{"formula": "K2TeSe3", "sg": "Cc, No. 9", "xc": "PBEsol", "remark": "without LO-TO splitting", "highest optical phonon frequency at Γ [cm⁻¹]": 218}
{"formula": "Ti4FeNi", "sg": "P4/mmm", "xc": "HSE12", "remark": "without LO-TO splitting", "highest optical phonon frequency at Γ [cm⁻¹]": 359}